First-principles data

r2SCAN gives BaH4P2O8 (Pccn) a theoretical band gap of 6.41 eV.

HSE06 gives URb2IBr5 (Cm) a theoretical band gap of 2.95 eV.

r2SCAN gives PtInF6 (P-1) a theoretical band gap of 1.38 eV.

HSE06 gives RhGaSr2O5 (Cmc2_1) a theoretical band gap of 3.04 eV.

HSE06 gives Na3Tl3FeO8 (C2/m) a theoretical band gap of 1.99 eV.

HSE06 predicts that Y6CaTe8 (Fm-3m) has a theoretical band gap of 0.00 eV.

HSE06 predicts that K3PdPu2O9 (P-3m1) has a theoretical band gap of 0.00 eV.

r2SCAN+rVV10 predicts that MnBa2S4 (I4/mmm) has a theoretical band gap of 0.00 eV.

HSE06 predicts that Cs2La10Co2I17 (C2/m) has a theoretical band gap of 0.39 eV.

HSE06 predicts that NpAg2SrCl8 (P-1) has a theoretical band gap of 2.44 eV.

HSE06 predicts that MgSr2O2Cl2 (I4/mmm) has a theoretical band gap of 5.32 eV.

r2SCAN gives La2ScRh4Si3 (P-4m2) a theoretical band gap of 0.00 eV.

r2SCAN predicts that Cs4CdZnSn2 (C2/m) has a theoretical band gap of 0.65 eV.

r2SCAN predicts that InAgPtPd (Pmmm) has a theoretical band gap of 0.00 eV.

HSE06 predicts that NpTlLiCl6 (P-31c) has a theoretical band gap of 2.96 eV.

HSE06 predicts that HfInCuSe2S (Cmcm) has a theoretical band gap of 1.16 eV.

HSE06 predicts that Pd3BaSi2 (P6/mmm) has a theoretical band gap of 0.00 eV.

r2SCAN+U gives Cu5Cr2O10 (P-1) a theoretical band gap of 0.00 eV.

r2SCAN+rVV10 predicts that InSBr (P2_1/c) has a theoretical band gap of 2.67 eV.

HSE06 predicts that LiScPaS4 (Imma) has a theoretical band gap of 1.39 eV.

r2SCAN gives Na3Cr2SbS6 (C2/m) a theoretical band gap of 0.66 eV.

HSE06 gives VTiO4 (P2_1/c) a theoretical band gap of 2.29 eV.

r2SCAN gives La2NiPt6B (R-3m) a theoretical band gap of 0.00 eV.

HSE06 gives OsK2O2Br4 (I4/mmm) a theoretical band gap of 2.94 eV.

r2SCAN gives NpU2Na3N6 (C2/m) a theoretical band gap of 0.00 eV.

HSE06 gives InRb2Cs3Cl6 (C2/m) a theoretical band gap of 4.21 eV.

r2SCAN predicts that Zr5Sb3Se (P6_3/mcm) has a theoretical band gap of 0.00 eV.

HSE06 predicts that GdRbCs2F6 (Fm-3m) has a theoretical band gap of 7.83 eV.

HSE06 predicts that CsAgMnCl6 (P312) has a theoretical band gap of 0.53 eV.

HSE06 predicts that MnF4 (C2/c) has a theoretical band gap of 3.55 eV.

HSE06 gives PuHg2CsCl8 (P-1) a theoretical band gap of 2.84 eV.

HSE06 predicts that AuCuPd (Cmcm) has a theoretical band gap of 0.00 eV.